SnBi₂O₆ (space group P1̄) by r²SCAN → average volume per atom 13.6 Å³/atom
Al₄Co₂FeMn (space group Imm2) by r²SCAN → average volume per atom 12.3 Å³/atom
Sn₄C (space group I4₁/a) by r²SCAN → average volume per atom 26.4 Å³/atom
TcMg₂O₄ (space group Imm2) by r²SCAN → average volume per atom 10.9 Å³/atom